| crystal | space group | case | functional | quadrupole coupling eQVzz/h of ²⁷Al [MHz] | net spin on the atom (in its Voronoi cell) [electrons] |
|---|---|---|---|---|---|
| theta-Al2O3 | C2/m | vacancy of O next to a vacancy of O, charge -1, spin 1/2, on the O site with 3 Al at a mean 1.83 Å and the O site with 3 Al at a mean 1.79 Å, about C1 symmetry, nucleus: Al with 6 O at 1.84 to 2.04 Å, 5.28 Å from the atom with the most spin | DD-PBE0 on HSE06 geometries | 3.47 | 0.006 |